Computed values

crystal & symmetry & system & theory & remark & result \\
\hline
Sr3Ir2O7 & Ccce & - & DFT-PBE & doubtful & electronic DOS in a window of about ±0.4 eV centered on the Fermi energy 0.519 states/eV per atom \\
tin zirconium platinum sulfide (Sn$_{2}$ZrPtS$_{8}$) & - & atomically thin sheet & DFT-PBEsol & - & VBM depth below vacuum 6.45 eV \\